Q: What does r²SCAN with HSE06 band edges give for N on O's site in LiNbO3-type MgTiO3 in R3c (in the growth that favours it most)?
A: The formation energy at the VBM for charge state +3 is -2.78 eV, the formation energy at the VBM for charge state +2 is -1.26 eV, the formation energy at the VBM for charge state 0 is 2.75 eV and the formation energy at the VBM for charge state -1 is 4.93 eV.

Task: estimate the r²SCAN+U result for the (001) surface of CaNiCoF6 in P42nm (ending in 2 F over Ni and, on the other side, ending in 2 F over Co).
Answer: surface energy averaged over both terminations 0.85 J/m^2, lowest empty surface level below the bottom of the conduction band 0.88 eV and mean surface stress (fxx + fyy)/2 (tension positive) -0.4 N/m